Simulation summary

DFT-PBEsol predicts that PtCa6O8 (Fm-3m) has an elastic modulus C44 of 55.82 GPa, a νH of 0.255, a longitudinal wave velocity of the polycrystalline aggregate of 6.629 km s⁻¹, a polycrystalline transverse sound velocity of 3.799 km s⁻¹ and a Debye temperature ΘD from the average sound velocity of 523.7 K. hybrid DFT (HSE06) predicts that TaNi5 (Cmmm) (-0.75% biaxial strain in the (001) plane) has a D(E) averaged from about 0.2 eV below to about 0.2 eV above EF of 0.427 states/eV per atom, an E(ε) − E(0) of 1.239 meV atom⁻¹ and a direction-averaged in-plane stress σip (positive for tension) of -2.345 GPa.